Simulation summary

1. Pt₇Nb [#12], neutral interstitial hydrogen, 32-atom supercell: PBEsol density of states within about 0.4 eV of the Fermi energy 0.774 states/eV per atom
2. (100) AlGa₄Sb₅ surface [#82], 14.5 Å thick: HISS (remark: doubtful: it includes the strain energy of another functional's geometry) specific surface energy 0.89 J/m²
3. UAs₂ [#129]: r²SCAN magnetic moment 0.54 μB/atom
4. InGa3Sb4 [Pmm2], neutral Ga-on-Sb antisite (next to 4 Ga), 32-atom cell: r²SCAN average outward displacement of the defect's nearest neighbors -0.198 angstrom, largest displacement magnitude among host-lattice atoms 0.201 angstrom